Hf3PdNi2 (P4/mmm) was studied in PBEsol, where its E<sub>form</sub> equals -0.5 eV/atom.